Computed values

| Compound | System | Method | Remark | Fixed-geometry 0 → -1 level above the valence-band edge of 4H-SiC [eV] | Lattice relaxation energy following the vertical 0 → -1 transition [eV] | Fixed-geometry -1 → 0 level above the valence-band edge of 4H-SiC [eV] | Lattice relaxation energy following the vertical -1 → 0 transition [eV] | Mass-weighted atomic displacement on charge capture or emission, ΔQ (0/-1) [amu^½ Å] |
|---|---|---|---|---|---|---|---|---|
| H at an interstitial site near the interface between (1-100)-oriented 4H-SiC and its SiO2 overlayer | 1.8 Å deep in the amorphous SiO2 measured from interface #2, number of O bonds 1 for charge +1 e and 1 for charge -1 e | HSE06 | one site in one model; involves a charge that breaks a bond of the interface's own; the H stays a proton, with its electrons on the stack's own atoms; this method missed its lab check | 2.53 | 1.02 | 0.63 | 0.88 | 2.3 |